DFT results

| formula | symmetry | system | functional | substitution energy [eV] |
|---|---|---|---|---|
| Y2Co4GaGe3 | C222 | tin at the germanium position (Sn_Ge) (4-fold site), substituted fraction x = 1/9 | PET-OMAD-S (machine-learned potential) | 0.7 |
| LiBaPO4 | Cc | As substituting for P, 1 in 6 | PET-OMat-S+D3(BJ) (machine-learned potential) | 4.3 |